DFT results

| Formula | Case | Functional | Remark | Result |
|---|---|---|---|---|
| an O vacancy near the interface of Al2O3 on In-terminated InP(001) | 0.1 Å into the amorphous Al2O3 from interface 1, the upper cation-terminated (001) face of InP against Al2O3, at a site bonded to 1 Al + 2 In | TASK | one site in one model; one charge is only metastable; includes a wider rearrangement of the stack; not converged with the cell's size; the same calculation in HSE06 missed its lab check | energy of the +1/0 transition level relative to the valence-band edge of InP -0.10 eV |
| interstitial hydrogen near the interface of a HfO2 layer on In-terminated InP(001) | 6.2 Å into the InP from interface 2, the lower cation-terminated (001) face of InP against HfO2, bonded to 1 P at charge +1, bonded to 1 In at charge -1 | HISS | one site in one model; its depth differs with its charge; the same calculation in HSE06 missed its lab check | energy of the +1/-1 transition level relative to the valence-band edge of InP 1.55 eV |